[r²SCAN] wurtzite BeO, migration of the S interstitial, path: the lowest for long-range travel, charge -2 (remark: not checked against measurements): lowest principal value of the elastic dipole difference, saddle point minus orientation-averaged ground state (positive = expansive) = -10.4 eV, middle principal value of the elastic dipole difference between the transition state and the orientational average of the ground state, positive for expansion = -3.8 eV, largest principal value of the saddle-point elastic dipole tensor relative to the orientationally averaged ground-state dipole tensor (positive for lattice expansion) = 25.9 eV
[HSE] rutile GeO2 (P4_2/mnm, no. 136), migration of the Br interstitial, path: the lowest for long-range travel along one line, charge +1 (remark: not checked against measurements): lowest principal value of the elastic dipole difference, saddle point minus orientation-averaged ground state (positive = expansive) = -13.5 eV, middle principal value of the elastic dipole difference between the transition state and the orientational average of the ground state, positive for expansion = -1.1 eV, largest principal value of the saddle-point elastic dipole tensor relative to the orientationally averaged ground-state dipole tensor (positive for lattice expansion) = 10.1 eV
[r²SCAN] rhombohedral LaAlO3 (R-3c), Cr migration by the interstitial mechanism, path: the lowest for long-range travel, charge +2 (remark: rough, as the host's stress is far from linear; a rival form or path lies close; the supercell may bias an open shell's anisotropy; not checked against measurements): lowest principal value of the elastic dipole difference, saddle point minus orientation-averaged ground state (positive = expansive) = -8.5 eV, middle principal value of the elastic dipole difference between the transition state and the orientational average of the ground state, positive for expansion = -5.5 eV, largest principal value of the saddle-point elastic dipole tensor relative to the orientationally averaged ground-state dipole tensor (positive for lattice expansion) = 32.5 eV
[GGA-PBEsol] hafnon (HfSiO4), migration of the S interstitial, path: the lowest for long-range travel along one line, charge +2 (remark: not checked against measurements): lowest principal value of the elastic dipole difference, saddle point minus orientation-averaged ground state (positive = expansive) = -9.0 eV, middle principal value of the elastic dipole difference between the transition state and the orientational average of the ground state, positive for expansion = 5.8 eV, largest principal value of the saddle-point elastic dipole tensor relative to the orientationally averaged ground-state dipole tensor (positive for lattice expansion) = 9.6 eV
[GGA-PBEsol] zinc-blende InP (F-43m), Be migration by the interstitial mechanism, path: the lowest for long-range travel, charge +2 (remark: a rival form or path lies close; the same calculation in r2SCAN missed its lab check): lowest principal value of the elastic dipole difference, saddle point minus orientation-averaged ground state (positive = expansive) = -3.3 eV, middle principal value of the elastic dipole difference between the transition state and the orientational average of the ground state, positive for expansion = -2.5 eV, largest principal value of the saddle-point elastic dipole tensor relative to the orientationally averaged ground-state dipole tensor (positive for lattice expansion) = 3.3 eV
[r²SCAN] BN (F-43m, no. 216), migration of the Br interstitial, path: the lowest for long-range travel, charge +1 (remark: not checked against measurements): lowest principal value of the elastic dipole difference, saddle point minus orientation-averaged ground state (positive = expansive) = -19.7 eV, middle principal value of the elastic dipole difference between the transition state and the orientational average of the ground state, positive for expansion = 4.6 eV, largest principal value of the saddle-point elastic dipole tensor relative to the orientationally averaged ground-state dipole tensor (positive for lattice expansion) = 21.9 eV